Simulation summary

r2SCAN+rVV10 predicts that NaF(100) on RbPrSe2(10-14) has an ideal work of separation of 0.401 J m⁻², a shortest distance across the interface of 2.51 angstrom and an interface dipole (ID) of -1.15 eV.

r2SCAN+rVV10 with HSE06 band edges gives ThO2(110) grown on CdTe(110) a valence-band offset (film minus the substrate) of -1.51 eV and a conduction-band offset (film minus the substrate) of 3.23 eV.

r2SCAN+rVV10 gives Fddd Sc2Te3(001) on Pmn21 Ag3PS4(100) an ideal work of separation of 0.542 J m⁻², a shortest distance across the interface of 2.63 angstrom and an interface dipole (ID) of 0.878 eV.

r2SCAN gives Ta2N3Cl in C2/m (remark: the crystal is unstable) a driving force (−ΔE) for reaction with solid copper of 0.10 eV per Cu atom.